DFT results

Co$_2$NiSi$_6$ (cobalt nickel silicide) in I4/mmm, no. 139, +1.2% biaxial strain in the (001) plane
functional: r2SCAN
density of electronic states g(E) within roughly 0.2 eV on either side of the Fermi level: 0.224 states/eV per atom
E(ε) − E(0): 2.751 meV atom⁻¹
average of the two in-plane principal stresses (tension taken as positive): 2.834 GPa

Ni3Sn2Sb2 in C2/m, +1.5% shear strain between [010] and [100]
functional: AM05
density of electronic states g(E) within roughly 0.2 eV on either side of the Fermi level: 0.433 states/eV per atom

hcp Ag, started as hcp
functional: WC
density of electronic states g(E) within roughly 0.2 eV on either side of the Fermi level: 0.286 states/eV per atom
average band velocity magnitude at E$_F$: 13.39 10⁵ m/s

Li$_2$PbNAs in P4/mmm, no. 123, +0.5% biaxial strain in the (001) plane
functional: WC
density of electronic states g(E) within roughly 0.2 eV on either side of the Fermi level: 0.586 states/eV per atom

HfTaSe$_2$Te$_2$, free-standing 2D crystal
functional: rVV10
density of electronic states g(E) within roughly 0.2 eV on either side of the Fermi level: 0.468 states/eV per atom

ScGaAl$_2$As$_4$ (scandium gallium aluminum arsenide) in I4/mmm, no. 139
functional: r2SCAN
density of electronic states g(E) within roughly 0.2 eV on either side of the Fermi level: 0.331 states/eV per atom

TiTa2NbN4 in P2/m
functional: r2SCAN+rVV10
density of electronic states g(E) within roughly 0.2 eV on either side of the Fermi level: 0.422 states/eV per atom

BaCaNb$_2$O$_6$ (barium calcium niobium oxide) in P4/mmm, no. 123
functional: optB88-vdW
remark: doubtful
density of electronic states g(E) within roughly 0.2 eV on either side of the Fermi level: 0.251 states/eV per atom